| crystal | space group | system | theory | remark | result |
|---|---|---|---|---|---|
| Ti2Pd2Sn(0001) | R-3m | 14.2 Å thick layer | WC | doubtful: it includes the strain energy of another functional's geometry | γ_surf 1.7 J/m² |
| Zr6PdIn(100) | I4/mmm | 4.4 Å thick layer | PBEsol | - | electronic density of states near the Fermi level (within about 0.2 eV) 1.212 states/eV per atom |
| Co5PdNi6 | Cmmm | - | r2SCAN | - | magnetic moment 1.2 μB per atom |
| arsenic dioxide (AsO2) | - | two-dimensional (2D) nanosheet | LDA | - | conduction band minimum below the vacuum level 5.1 eV |
| rocksaline MgMoN2 | - | Cr_Mg, substitution level 1/8 | MACE-MPA-0+D3(BJ) (machine-learned potential) | - | substitutional energy 1.8 eV |
| Mg5Au6Ga(001) | Immm | 20.8 Å thick layer | PBEsol | - | work function 4.1 eV |
| Li2ReBr6 | P-31m | - | LDA | not the ground state; doubtful | electron effective mass m* 1.79 m_0 |
| Sr3TiO5 | I4/mcm | vanadium on the Ti site, substitution level 1/4 | r2SCAN+D3(BJ) | - | net spin magnetic moment per cell 1 Bohr magnetons; largest atomic spin magnetic moment 0.754 Bohr magnetons |
| SrLa5Ag6 | - | (010) slab, thickness ≈ 8 Å, indexed as {110} in the underlying cubic cell, Mg substituted for the outermost Ag | HSE06 | - | calculated band gap 0.0 eV |
| CsAgCl3 | I4/mmm | neutral V_Cl (5-fold site), calculated in a cell of 40 atoms | r2SCAN | - | electronic density of states near the Fermi level (within about 0.4 eV) 0.237 states/eV per atom |
| Hf3ZrRh2(110) | P4/mmm | 9.2 Å thick layer | HSE06 | - | electronic density of states near the Fermi level (within about 0.2 eV) 0.536 states/eV per atom |
| Rb2AgNbS4(100) | Fddd | 4.4 Å thick layer | r2SCAN | - | calculated band gap 0.0 eV |